First-principles data

crystal & space group & theory & cell volume per atom [Å3/atom] \\
\hline
Al₄NiGeO₉ & P1̄, No. 2 & r2SCAN+U & 8.9 \\
Ta₂Sc₆C₇ & Fm3̄m, No. 225 & LDA & 12.2 \\
Sc₃CSb & Pm3̄m, No. 221 & r2SCAN+rVV10 & 18.2 \\
ordered K₀.₅Li₀.₅S₂ & C2/c, No. 15 & r2SCAN & 25.4 \\